{"compound": "TiMo2Al", "space_group": "F-43m", "method": "r²SCAN", "interband ε2 (3 eV)": 25, "interband ε2 (5 eV)": 10}
{"compound": "BaAuSnTe3", "space_group": "P21/m", "method": "r2SCAN+rVV10", "plasma frequency [eV]": 1.87, "rms Fermi velocity [×10⁵ m/s]": 3.64, "resistivity times mean free path [×10⁻¹⁶ Ω m²]": 56.2, "lowest plasma frequency [eV]": 1.19, "highest plasma frequency [eV]": 2.67, "resistivity times mean free path along best axis [×10⁻¹⁶ Ω m²]": 31.2}
{"compound": "Mg2FeRuP2", "space_group": "Ibam", "method": "r²SCAN", "volume [Å³ per atom]": 14.9}
{"compound": "PaTiCl6", "space_group": "C2/m", "method": "r2SCAN+U+rVV10", "band centre from the valence band top (filled shells, Cl 3p) [eV]": -4.30}
{"compound": "HfIr3Ga2", "space_group": "P4/mmm", "system": "193Ir nuclear gamma resonance (NGR) spectrum", "method": "r²SCAN", "mean isomer shift against Ir metal [mm/s]": -0.33}
{"compound": "Ca5Pd6Sn", "space_group": "Immm", "method": "r²SCAN", "states at the Fermi level [per eV per atom]": 0.37}
{"compound": "Na3IrBr6", "space_group": "P21/c", "method": "r2SCAN+rVV10", "volume [Å³ per atom]": 25.6}
{"compound": "VCoRh", "space_group": "Cm", "method": "r²SCAN", "mean Bader basin volume (V) [Å³]": 9.5, "mean Bader basin volume (Co) [Å³]": 11.8, "mean Bader basin volume (Rh) [Å³]": 16.4}